Calculated properties

PBEsol ΔSCF on r2SCAN+rVV10 geometries run on TiN(111) with a full NH adlayer extending the nitrogen sublattice, surface Ti atom (bonded to 3 N, and to 2 O of the adsorbate; 0.8 Å above the adsorbate-free surface's top heavy atom) beside intact adsorbed O2, coverage = 1.08/nm2 (remark: its lab check passed, but had no case like this; an idealized termination; a bond of the surface opens) finished: Ti 2p3/2 binding energy shift relative to the substrate peak = 0.67 eV
PBEsol ΔSCF on r2SCAN+rVV10 geometries run on hydroxylated anatase TiO₂(001) surface (4.7 terminal OH/nm²), surface Ti atom (bonded to 5 O, and to O of the adsorbate; 1.4 Å below the adsorbate-free surface's top heavy atom) beside the adsorbed product of the step O-TiF3* + H2O → O-TiF2(OH)* + HF (earlier: TiF4 binds at O-H and loses F as HF), coverage = 0.78/nm2 (remark: its lab check passed, but had no case like this; the real surface's full reconstruction is left out; the product may have lower forms; less sure for a transition metal in a compound) finished: Ti 2p3/2 binding energy shift relative to the substrate peak = -0.05 eV